| compound | symmetry | system | method | remark | result |
|---|---|---|---|---|---|
| a single Na adatom on monolayer MoTe2 | - | - | transition-state theory on PBEsol with r2SCAN+rVV10's prefactor | the same calculation in r2SCAN+rVV10 missed its lab check on barriers; only a scale, as the barrier is under 3 kT | per-path rate constant for hopping in the lowest-barrier direction at 100 °C 1.6e+11 s⁻¹; per-path rate constant for hopping in the lowest-barrier direction at 250 °C 3.2e+11 s⁻¹; per-path rate constant for hopping in the lowest-barrier direction at 400 °C 4.7e+11 s⁻¹ |
| wurtzite GaN | P63mc | Fe on Ga's site next to interstitial Li, in its lowest form at each charge | r²SCAN | not checked against measurements | lowest eigenvalue of the elastic dipole tensor in charge state 0 (positive for lattice expansion) 7.2 eV; median of the three elastic dipole tensor eigenvalues for the defect with charge 0 (positive when the crystal tends to expand) 8.9 eV; largest principal value of the elastic dipole tensor in charge state 0 (positive for lattice expansion) 9.7 eV |
| YAG (Y3Al5O12) | Ia-3d | Ba on Y's site | HSE06 | a lower state may be missing; not checked against measurements | ZPL position for electron capture by a center of charge 0 5.30 eV; E_rel (e⁻ capture at q = 0) 1.02 eV; average vibrational quantum for electron capture by a centre of charge 0 65 meV; S (Huang–Rhys, lower bound) for e⁻ capture at q = 0 15.7; configuration-coordinate crossing-point barrier for electron capture by the 0 charge state 4.48 eV; peak photon energy emitted if electron capture by the 0 charge state is radiative 4.28 eV |
| H2* on bixbyite Y2O3(111) fluorinated with 3.1 bridging F per nm² | - | molecular adsorbate, areal density 0.52 nm⁻² | r2SCAN+rVV10 | not checked against measurements | adsorbate binding energy Eb (more negative = stronger binding) -0.16 eV |